Computed values

## In₂AgLiTe₄ in P222₁
r2SCAN results
κL along a at 300 K (BTE, r2SCAN): 1.96 W/m·K
phonon thermal conductivity along b at 300 K from r²SCAN Boltzmann transport calculations: 2.15 W/m·K
lattice thermal conductivity κL in the c direction at 300 K from the phonon BTE with the r2SCAN functional: 2.27 W/m·K
cutoff MFP giving half of the total lattice thermal conductivity at 300 K by the BTE with the r2SCAN meta-GGA: 126.4 nm
mean κ_lat at 300 K with no phonon–isotope scattering (r2SCAN phonon BTE): 2.14 W/m·K
Γ_4ph/Γ_total of heat-carrying phonons (r2SCAN, 300 K): 25 %

## AlSb in P6₃mc
r2SCAN results
κL along a at 300 K (BTE, r2SCAN): 50.90 W/m·K
phonon thermal conductivity along b at 300 K from r²SCAN Boltzmann transport calculations: 50.90 W/m·K
lattice thermal conductivity κL in the c direction at 300 K from the phonon BTE with the r2SCAN functional: 42.99 W/m·K
cutoff MFP giving half of the total lattice thermal conductivity at 300 K by the BTE with the r2SCAN meta-GGA: 331.1 nm
mean κ_lat at 300 K with no phonon–isotope scattering (r2SCAN phonon BTE): 50.71 W/m·K
4-phonon to total scattering rate ratio for heat-carrying modes (phonon BTE, r2SCAN, 300 K): 23.0 %
experimental value: AlSb (zincblende, F-43m): thermal conductivity = 0.56 W/(cm K) (300 K), thermal conductivity = 57 W/(m K) (298 K)

## ordered Ge₀.₅Si₀.₅ in P2₁
r2SCAN results
κL along a at 300 K (BTE, r2SCAN): 33.32 W/m·K
phonon thermal conductivity along b at 300 K from r²SCAN Boltzmann transport calculations: 34.69 W/m·K
lattice thermal conductivity κL in the c direction at 300 K from the phonon BTE with the r2SCAN functional: 32.18 W/m·K
cutoff MFP giving half of the total lattice thermal conductivity at 300 K by the BTE with the r2SCAN meta-GGA: 755.5 nm
mean κ_lat at 300 K with no phonon–isotope scattering (r2SCAN phonon BTE): 36.19 W/m·K
4-phonon to total scattering rate ratio for heat-carrying modes (phonon BTE, r2SCAN, 300 K): 4.9 %

## monoclinic WY₂O₆
r2SCAN results
κL along a at 300 K (BTE, r2SCAN): 4.37 W/m·K
phonon thermal conductivity along b at 300 K from r²SCAN Boltzmann transport calculations: 5.70 W/m·K
lattice thermal conductivity κL in the c direction at 300 K from the phonon BTE with the r2SCAN functional: 4.18 W/m·K
cutoff MFP giving half of the total lattice thermal conductivity at 300 K by the BTE with the r2SCAN meta-GGA: 41.3 nm
mean κ_lat at 300 K with no phonon–isotope scattering (r2SCAN phonon BTE): 4.74 W/m·K
4-phonon to total scattering rate ratio for heat-carrying modes (phonon BTE, r2SCAN, 300 K): 3.2 %

## wurtzite CdS in P63mc
r2SCAN+rVV10 results
κL along a at 300 K (BTE, r2SCAN): 10.42 W/m·K
phonon thermal conductivity along b at 300 K from r²SCAN Boltzmann transport calculations: 10.42 W/m·K
lattice thermal conductivity κL in the c direction at 300 K from the phonon BTE with the r2SCAN functional: 11.28 W/m·K
cutoff MFP giving half of the total lattice thermal conductivity at 300 K by the BTE with the r2SCAN meta-GGA: 89.6 nm
mean κ_lat at 300 K with no phonon–isotope scattering (r2SCAN phonon BTE): 11.14 W/m·K
4-phonon to total scattering rate ratio for heat-carrying modes (phonon BTE, r2SCAN, 300 K): 38.0 %
experimental value: thermal conductivity = 14 W/(m K) (greenockite, in the basal plane), thermal conductivity = 20 W/(m K) (along c, 300 K)

## Cu₂B₂Se₃S in C2
r2SCAN results
κL along a at 300 K (BTE, r2SCAN): 7.53 W/m·K
phonon thermal conductivity along b at 300 K from r²SCAN Boltzmann transport calculations: 6.82 W/m·K
lattice thermal conductivity κL in the c direction at 300 K from the phonon BTE with the r2SCAN functional: 6.85 W/m·K
cutoff MFP giving half of the total lattice thermal conductivity at 300 K by the BTE with the r2SCAN meta-GGA: 126.6 nm
mean κ_lat at 300 K with no phonon–isotope scattering (r2SCAN phonon BTE): 7.20 W/m·K
4-phonon to total scattering rate ratio for heat-carrying modes (phonon BTE, r2SCAN, 300 K): 6.0 %

## Al₂Rh₂Ru₂TiZr in R3̄m
r2SCAN results
remark: without scattering by electrons; metallic, and in good metals electrons carry most of the heat; the lattice part leaves out scattering by electrons, so may be too high
κL along a at 300 K (BTE, r2SCAN): 18.75 W/m·K
phonon thermal conductivity along b at 300 K from r²SCAN Boltzmann transport calculations: 18.75 W/m·K
lattice thermal conductivity κL in the c direction at 300 K from the phonon BTE with the r2SCAN functional: 18.92 W/m·K
mean κ_lat at 300 K with no phonon–isotope scattering (r2SCAN phonon BTE): 20.06 W/m·K
max. principal κL (300 K, BTE, r2SCAN): 18.92 W/m·K

## AlCuTeS in Cc
r2SCAN results
κL along a at 300 K (BTE, r2SCAN): 6.69 W/m·K
phonon thermal conductivity along b at 300 K from r²SCAN Boltzmann transport calculations: 6.08 W/m·K
lattice thermal conductivity κL in the c direction at 300 K from the phonon BTE with the r2SCAN functional: 7.65 W/m·K
cutoff MFP giving half of the total lattice thermal conductivity at 300 K by the BTE with the r2SCAN meta-GGA: 199.2 nm
mean κ_lat at 300 K with no phonon–isotope scattering (r2SCAN phonon BTE): 6.97 W/m·K
4-phonon to total scattering rate ratio for heat-carrying modes (phonon BTE, r2SCAN, 300 K): 10.6 %